wurtzite AlN in which Be replaces 6.25% of the cations and 2.08% of the N sites are left vacant for charge compensation, no applied stress, one SQS realization with cell contents Al45Be3N47
functional: r2SCAN+rVV10
remark: the same calculation in HSE06 missed its lab check
computed bandgap (counting any defect levels): 2.2 eV

antipolar orthorhombic (Pbca) ZrO2 with Ge on 12.5% of the cation sites, with the dopants filling adjacent cation planes in turn, normal to the polar phase's c axis, no external stress, supercell composition Zr28Ge4O64
functional: HSE06 on r2SCAN+rVV10 geometries
remark: not checked against measurements
computed bandgap (counting any defect levels): 5.0 eV

polar orthorhombic (Pca21) ZrO2 with Er on 12.5% of the cation sites and compensating vacancies on 3.12% of the O sites, stress-free, one quasi-random Zr28Er4O62 cell
functional: r²SCAN
remark: not checked against measurements; a more distorted form of the stress-free polar phase is lower; 4f levels left out
computed bandgap (counting any defect levels): 3.9 eV

Mg-Si co-doped wurtzite AlN with 25% Mg and 25% Si on the cation sites, fully relaxed, one Al24Mg12Si12N48 SQS, uniform switching through the layered hexagonal (P6_3/mmc) structure
functional: HSE06 on r2SCAN+rVV10 geometries
computed bandgap (at the transition state): 3.4 eV

w-Al0.67Sc0.33N:B with B at 8.33% of cation sites, (0001) thin film under +2% biaxial strain, one quasirandom Al28Sc16B4N48 supercell
functional: HSE06 on r2SCAN+rVV10 geometries
remark: this method missed its lab check
computed bandgap (counting any defect levels): 3.4 eV

perovskite SrTiO3 with 2 Gd substituting for Sr and 1 Sr vacancy per 8 formula units, stress-free orthorhombic cell (Pmm2), most stable ordering examined
functional: GGA-PBEsol
remark: not checked against measurements; 4f levels left out
computed bandgap: 1.9 eV

a 4-layer stack of MoSe2 in AbA CaC AbA BaB stacking, sites lettered from the bottom, anions in capitals
functional: HSE06 on r2SCAN+rVV10 geometries
remark: not checked against measurements
computed bandgap: 1.5 eV

8-formula-unit anatase TiO2 supercell with 3 Ce substituted for Ti, one special quasirandom structure, stress-free, space group P1
functional: HSE06 on r2SCAN+rVV10 geometries
remark: not checked against measurements; the anatase cell is probably only metastable; the anatase cell is partly reconstructed; functionals give different forms of the anatase cell; the relaxation didn't fully converge
computed bandgap: 2.7 eV

cubic rocksalt (B1) AlN with 50% chromium substitution on the cation sublattice, no applied stress, one SQS realization with cell contents Al24Cr24N48
functional: HSE06 on r2SCAN+rVV10 geometries
remark: this method missed its lab check; an electronic state is unsure
computed bandgap (counting any defect levels): 1.7 eV

monolayer GaSe on a polar monolayer of α-In2Se3-type Ga2Se3, 1×1 on 1×1 cells, the polar layer strained to fit, the polar layer's dipole away from GaSe, which lies on its sixfold side
functional: HSE06 on r2SCAN+rVV10 geometries
remark: not checked against measurements
computed bandgap: 1.6 eV

monoclinic (P21/c) ZrO2 with Zn on 3.12% of the cation sites and compensating vacancies on 1.56% of the O sites, clamped to the polar phase's (111) plane at +2% biaxial strain, in its own lowest orientation, one quasi-random Zr31ZnO63 cell
functional: HSE06 on r2SCAN+rVV10 geometries
remark: not checked against measurements
computed bandgap (counting any defect levels): 5.1 eV

Sr-site-substituted SrTiO3 in the perovskite structure (1 Zn per 8 f.u.), stress-free, space group Amm2
functional: DFT-LDA
remark: not checked against measurements
computed bandgap: 2.2 eV

w-Al0.75Sc0.25N:B with B at 8.33% of cation sites, (0001) thin film under -2% biaxial strain, one quasirandom Al32Sc12B4N48 supercell
functional: GGA-PBEsol
remark: the same calculation in HSE06 missed its lab check
computed bandgap (counting any defect levels): 2.4 eV

noncentrosymmetric orthorhombic Pca2₁ polymorph of Hf0.5Zr0.5O2, (111) film, -1% biaxial strain, Hf16Zr16O64 SQS cell, homogeneous polarization switching via Pbcm with O crossing the cation planes
functional: HSE06 on r2SCAN+rVV10 geometries
computed bandgap (at the transition state): 5.7 eV

Ge:Hf0.5Zr0.5O2 in the antipolar Pbca phase, 6.25 cation% Ge, polar-phase (001) in-plane lattice, ε_∥ = -3%, this phase in its lowest-energy epitaxial orientation, single quasirandom Hf15Zr15Ge2O64 supercell
functional: HSE06 on r2SCAN+rVV10 geometries
remark: not checked against measurements
computed bandgap (counting any defect levels): 5.1 eV

monoclinic (P21/c) Hf0.5Zr0.5O2 with Er on 6.25% of the cation sites and compensating vacancies on 1.56% of the O sites, clamped to the polar phase's (001) plane at +2% biaxial strain, in its own lowest orientation, one quasi-random Hf15Zr15Er2O63 cell
functional: r²SCAN
remark: not checked against measurements; 4f levels left out
computed bandgap (counting any defect levels): 4.2 eV

monoclinic (P21/c) Hf0.5Zr0.5O2 with Mg on 9.38% of the cation sites and compensating vacancies on 4.69% of the O sites, stress-free, one quasi-random Zr15Hf14Mg3O61 cell
functional: HSE06 on r2SCAN+rVV10 geometries
remark: not checked against measurements
computed bandgap (counting any defect levels): 5.3 eV

tetragonal (P42/nmc) Hf0.5Zr0.5O2 with Cr on 12.5% of the cation sites and compensating vacancies on 3.12% of the O sites, stress-free, one quasi-random Hf14Zr14Cr4O62 cell
functional: HSE
remark: not checked against measurements; the tetragonal cell is distorted, and is tetragonal only on average
computed bandgap (counting any defect levels): 4.0 eV

polar orthorhombic (Pca21) Hf0.5Zr0.5O2 with Ca on 9.38% of the cation sites and compensating vacancies on 4.69% of the O sites, stress-free, one quasi-random Zr15Hf14Ca3O61 cell
functional: r²SCAN
remark: not checked against measurements; a more distorted form of the stress-free polar phase is lower
computed bandgap (counting any defect levels): 4.2 eV

polar orthorhombic (Pca21) Hf0.5Zr0.5O2 with Gd on 12.5% of the cation sites and compensating vacancies on 3.12% of the O sites, (111) thin film under -2% biaxial strain, one quasirandom Hf14Zr14Gd4O62 supercell
functional: HSE06 on r2SCAN+rVV10 geometries
remark: not checked against measurements; 4f levels left out
computed bandgap (counting any defect levels): 5.3 eV

ilmenite PbSnO3, R-3, stress-free
functional: HSE06 on r2SCAN+rVV10 geometries
remark: not checked against measurements; the ilmenite-type cell's phonons weren't tested
computed bandgap: 4.0 eV

wurtzite GaN with Sc on 25% of the cation sites, (0001) film at -3% biaxial strain, one quasi-random Ga36Sc12N48 cell, uniform polarization reversal through the layered hexagonal structure
functional: HSE06 on r2SCAN+rVV10 geometries
computed bandgap (at the transition state): 3.1 eV

polar orthorhombic (Pca21) ZrO2 with Mg on 3.12% of the cation sites and compensating vacancies on 1.56% of the O sites, (111) thin film under -1% biaxial strain, one quasirandom Zr31MgO63 supercell
functional: DFT-LDA
remark: not checked against measurements
computed bandgap (counting any defect levels): 3.6 eV

antipolar orthorhombic (Pbca) ZrO2 with Ce on 12.5% of the cation sites, with the dopants filling adjacent cation planes in turn, normal to the polar phase's a axis, stress-free, Zr28Ce4O64 cell
functional: HSE06 on r2SCAN+rVV10 geometries
remark: not checked against measurements
computed bandgap (counting any defect levels): 3.9 eV